First-principles data

[vdW-DF] monoclinic In3Ga3N4Sb2 (Cm): E_form = 0.00 eV/atom
[CHGNet 0.3.0 (machine-learned potential)] rhombohedral PbSnSe2 (R-3m): atomic volume = 28.9 Å^3/atom
[LAK] AgGaSeS (I212121) (remark: doubtful: it includes the strain energy of another functional's geometry): E_form = -0.66 eV/atom
[r2SCAN meta-GGA] tetragonal Cs2RbTaSe8 (I-42m): C13 = 6.58 GPa, C33 = 27.67 GPa, C44 = 4.79 GPa
[DFT (PBE)] GaSe, sheet, +1.6% biaxial strain in its plane: CBM depth below vacuum = 4.26 eV
[PET-OMat-S (machine-learned potential)] orthorhombic MnCoPtPd (Pmm2), [100] axis strained uniaxially by -1%: atomic volume = 14.0 Å^3/atom
[CHGNet 0.3.0 (machine-learned potential)] alpha-Ti3C2Si, +3% biaxial strain parallel to (0001), zero out-of-plane strain: strain energy Es = 24.91 meV per atom, average in-plane stress (σxx + σyy)/2 (tensile > 0) = 10.29 GPa
[DFT-LDA] PbZrO3 (P4mm), +1.5% biaxial strain in the (001) plane, other dimensions held: strain energy Es = 6.490 meV per atom, average in-plane stress (σxx + σyy)/2 (tensile > 0) = 4.791 GPa
[HSE06@PBE] ordered MoSe0.5S1.5, 2D slab (remark: doubtful): CBM depth below vacuum = 3.37 eV
[SevenNet-0 (machine-learned potential)] Ba2TiNbO6 (P4/mmm), -1% uniaxial strain along [100]: atomic volume = 13.7 Å^3/atom
[CHGNet 0.3.0 (machine-learned potential)] trigonal Li2ZrF6, +1% (0001) biaxial strain: strain energy Es = 0.578 meV per atom, average in-plane stress (σxx + σyy)/2 (tensile > 0) = 0.741 GPa
[DFT (PBEsol)] SnGe4Si (C2), +3.6% shear strain between [100] and [010]: mean nearest-neighbor separation = 2.469 Å, shortest Sn–neighbor distance in the first coordination shell = 2.608 Å, longest Sn–neighbour distance in the first coordination sphere = 2.722 Å